Calculated properties

Compound	Symmetry	Theory	Calculated least direct gap [eV]
SnWO5	P21/c, no. 14	r2SCAN+rVV10	3.24
SrMn2P2	I4/mmm, no. 139	HSE	1.29